a mean-field microkinetic model on optB88-vdW//rev-vdW-DF2 (worse than guessing on published processes) gives the thermal ALD cycle Ru(Me-amd)2(CO)2 / purge / O3 / purge for Ru on Ru(0001) (doses: 10 Pa for 2 s then 100 Pa for 10 s, with 5 s purges, Me-amd: N,N'-dimethylacetamidinate) (remark: this model missed its lab check; the model has no sink for the precursor's carbon, so any that stays limits growth; self-limited growth, with solid RuO2 favoured) a net Ru growth per cycle (200 °C) of 0.97 atoms/nm².

a mean-field microkinetic model on RPBE//rev-vdW-DF2 (worse than guessing on published processes) predicts that thermal atomic layer deposition of RuSi from sequential pulses of RuF5 and then SiH3CH3 on the Ru/Si-terminated (110) surface of CsCl-type RuSi (doses: 10 Pa for 2 s then 100 Pa for 10 s, with 5 s purges) (remark: this model missed its lab check; some by-products' volatility is assumed; saturation is unsure, as dense layers rebuild the surface; no growth of RuSi, with solid C favoured; that may be false, as this functional puts deposition too far uphill; the amount may depend on the film's assumed reach; a gap in growth may be false, as a full layer can jam in the model) has a net Ru growth per cycle (400 °C) of 0.032 atoms/nm² and a net Si growth per cycle (400 °C) of 0.047 atoms/nm².